[rev-vdW-DF2//r2SCAN+rVV10] W(CO)6 adsorbed on fluorinated rutile TiO2(110), with 5.2 terminal F and 5.2 bridging F per nm², coverage 0.87 per nm², intact (remark: not checked against measurements; the gap nearly closes, so it's sensitive to the cell and method; depends on the slab's thickness; the surface is metastable, as it has a lower form): adsorption energy (negative if bound) = -0.37 eV
[r2SCAN+rVV10] Mo(CO)6 on hydroxylated bixbyite In2O3(111) with 3.4 bridging OH per nm², molecularly adsorbed at 0.56 per nm² (remark: not checked against measurements): adsorption energy (negative if bound) = -0.94 eV
[rev-vdW-DF2] cyclo[CH2CH2CH2CH2CH2] adsorbed on Co/Si-terminated CoSi2(110) (remark: this method missed its lab check): adsorption energy (negative if bound) = -0.52 eV, formation energy (against CH4(g) and H2(g)) = 2.94 eV
[r2SCAN+rVV10] Hf(OtBu)4 adsorbed on Si0.5Ge0.5(100)-(2×1), with one H on each dimer atom, molecularly adsorbed at 0.41 per nm² (remark: not checked against measurements; one random arrangement of the alloy): adsorption energy (negative if bound) = -0.72 eV
[RPBE-D3//r2SCAN+rVV10] acetic acid adsorbed on GaAs(100)-(2×2), ending in As-S pairs, molecularly adsorbed at 0.78 per nm² (remark: not checked against measurements): adsorption energy (negative if bound) = -0.62 eV
[rev-vdW-DF2] atomic I adsorbed on Al-terminated θ-CuAl2(001) precovered with 21.9 Cu per nm², A = 1.46 nm² (remark: this method missed its lab check on clean surfaces; the surface itself rearranges; the layer rearranges into a lower form than its reference; the layer is metastable): adsorption energy (negative if bound) = -2.62 eV, change in adsorption energy from the clean surface (positive if weaker) = 0.22 eV
[rev-vdW-DF2] O3 adsorbed on Ir(211) precovered with 1.6 (MeCp) per nm², 1.82 nm² cell (remark: this method missed its lab check on clean surfaces; includes a transfer of charge that depends on the cell, and is probably overstated; an adsorbed state may be short-lived; only a state on top of the layer, and a chemisorbed one may have been missed; it may split as it lands): adsorption energy (negative if bound) = -0.87 eV
[rev-vdW-DF2//r2SCAN+rVV10] MoCl5 on bare h-La2O3(0001), molecularly adsorbed at 0.83 per nm² (remark: not checked against measurements): adsorption energy (negative if bound) = -3.06 eV
[rev-vdW-DF2//r2SCAN+rVV10] octafluorocyclobutane adsorbed on GaN(0001), with OH on three in four of the top Ga atoms and H2O on the rest, coverage 0.95 per nm², intact (remark: not checked against measurements; the slab has an unscreened polarization field; the surface is metastable, as it has a lower form): adsorption energy (negative if bound) = -0.27 eV
[RPBE//rev-vdW-DF2] Si2Cl6 adsorbed on Si-terminated PtSi(011) (axes b < a < c) precovered with 3.8 CH2CHCH2 per nm², 1.58 nm² cell (remark: the same calculation in rev-vdW-DF2 missed its lab check on clean surfaces): adsorption energy (negative if bound) = 0.46 eV, change in adsorption energy from the clean surface (positive if weaker) = 0.11 eV
[RPBE//rev-vdW-DF2] TaF5 adsorbed on Al-terminated Al3Ta(110) precovered with 17.2 H per nm², 1.4 nm² cell (remark: the same calculation in rev-vdW-DF2 missed its lab check on clean surfaces; the surface itself rearranges; the search may have missed a lower arrangement of the layer; may include a further rebuilding of the surface): adsorption energy (negative if bound) = -0.62 eV
[r2SCAN+rVV10//rev-vdW-DF2] HI/Ru(0001) precovered with cod at a density of 1.3 nm⁻², 1.59 nm² cell, cod: 1,5-cyclooctadiene (remark: the same calculation in rev-vdW-DF2 missed its lab check on clean surfaces): adsorption energy (negative if bound) = -0.86 eV
[RPBE//rev-vdW-DF2] SiCl4 adsorbed on the Cp-precovered, Co/Si-terminated CoSi(100) surface (1.9 Cp/nm²), A = 1.56 nm² (remark: the same calculation in rev-vdW-DF2 missed its lab check on clean surfaces): adsorption energy (negative if bound) = 0.35 eV
[RPBE//rev-vdW-DF2] Mo(PF3)6 adsorbed on Si-terminated tetragonal MoSi2(112) precovered with 19.4 Mo per nm², 1.65 nm² cell (remark: the same calculation in rev-vdW-DF2 missed its lab check on clean surfaces): adsorption energy (negative if bound) = 0.51 eV
[rev-vdW-DF2] MoO2I2 on Si/Mo(321) at an Si precoverage of 5.4 atoms/nm², A = 1.11 nm² (remark: this method missed its lab check on clean surfaces; it may split as it lands): adsorption energy (negative if bound) = -4.49 eV
[r2SCAN+rVV10//rev-vdW-DF2] CH3CHCH2/D0_23-ZrAl3(110) (Al-terminated) (remark: the same calculation in rev-vdW-DF2 missed its lab check): adsorption energy (negative if bound) = -0.96 eV, formation energy (against CH4(g) and H2(g)) = 2.21 eV
[HSE06-D3//r2SCAN+rVV10] clean In0.5Ga0.5As(110) with adsorbed H2O2, molecularly adsorbed at 0.69 per nm² (remark: the same calculation in r2SCAN+rVV10 missed its lab check; the alloy is an ordered stand-in; at best metastable, as a reacted form is lower in r2SCAN+rVV10): adsorption energy (negative if bound) = -0.84 eV
[RPBE-D3//r2SCAN+rVV10] Ti(NMe2)4 adsorbed on Ge(100)-(2×1), with one H on each dimer atom, molecularly adsorbed at 0.78 per nm² (remark: not checked against measurements): adsorption energy (negative if bound) = -0.62 eV
[RPBE//rev-vdW-DF2] HfI3 adsorbate on the Hf/N-terminated HfN(100) facet (remark: the same calculation in rev-vdW-DF2 missed its lab check): adsorption energy (negative if bound) = -2.88 eV, formation energy (against Hf(s), HI(g) and H2(g)) = -5.20 eV
[RPBE//rev-vdW-DF2] Rh(CH2CHCH2)(CO)2 on O/Rh(111) at an O precoverage of 7.9 atoms/nm², A = 1.01 nm² (remark: the same calculation in rev-vdW-DF2 missed its lab check on clean surfaces; the layer rearranges into a higher form than its reference, and a lower one may exist; the search may have missed a lower arrangement of the layer): adsorption energy (negative if bound) = -0.06 eV, change in adsorption energy from the clean surface (positive if weaker) = 1.56 eV
[rev-vdW-DF2] Al(C2H5)Cl2* on Al-terminated NiAl(100) (remark: this method missed its lab check): adsorption energy (negative if bound) = -2.62 eV, formation energy (against Al(s), CH4(g), HCl(g) and H2(g)) = -3.37 eV
[HSE06-D3//r2SCAN+rVV10] CF4 adsorbed on α-cristobalite SiO2(101) with 4.9 F per nm², molecularly adsorbed at 0.61 per nm² (remark: not checked against measurements): adsorption energy (negative if bound) = -0.15 eV
[RPBE//rev-vdW-DF2] CH3I* on Si-terminated Mo5Si3(110) (remark: the same calculation in rev-vdW-DF2 missed its lab check): adsorption energy (negative if bound) = -0.12 eV, formation energy (against CH4(g), HI(g) and H2(g)) = 0.61 eV
[rev-vdW-DF2] single Cl atom on NiSi(111) (Ni/Si termination) with 1.7 preadsorbed CH2CHCH2 per nm², A = 1.16 nm² (remark: this method missed its lab check on clean surfaces): adsorption energy (negative if bound) = -3.91 eV, change in adsorption energy from the clean surface (positive if weaker) = -0.07 eV
[r2SCAN+rVV10] HBr on α-Al2O3(0001) chlorinated to 5.1 terminal Cl per nm², with 5.1 bridging OH per nm², molecularly adsorbed at 0.73 per nm² (remark: not checked against measurements): adsorption energy (negative if bound) = -0.15 eV
[RPBE//rev-vdW-DF2] SiH4 adsorbed on the Si-terminated (110) face of Mo3Si after preadsorption of 3.7 PF3 species per nm², A = 1.35 nm² (remark: the same calculation in rev-vdW-DF2 missed its lab check on clean surfaces; the layer rearranges into a higher form than its reference, and a lower one may exist): adsorption energy (negative if bound) = -0.16 eV, change in adsorption energy from the clean surface (positive if weaker) = 0.67 eV
[r2SCAN+rVV10] N2H4 adsorbed on bare Al(111), coverage 0.91 per nm², intact (remark: this method missed its lab check): adsorption energy (negative if bound) = -0.93 eV
[rev-vdW-DF2] Ti(N(CH3)2)2Cl2 adsorbed on Si/Ti-terminated C54-TiSi2(131) (axes a < b < c) (remark: this method missed its lab check): adsorption energy (negative if bound) = -3.30 eV, formation energy (against Ti(s), CH4(g), NH3(g), HCl(g) and H2(g)) = -3.26 eV
[rev-vdW-DF2//r2SCAN+rVV10] CH4 adsorbed on β-Si3N4(10-10) with 4.5 NH2 and 4.5 NH per nm², coverage 0.76 per nm², intact (remark: not checked against measurements): adsorption energy (negative if bound) = -0.19 eV
[r2SCAN+rVV10//rev-vdW-DF2] TiBr4 on Al-terminated Al3Ti(110) with 17.1 H atoms per nm² preadsorbed, A = 1.4 nm² (remark: the same calculation in rev-vdW-DF2 missed its lab check on clean surfaces; the search may have missed a lower arrangement of the layer): adsorption energy (negative if bound) = -1.64 eV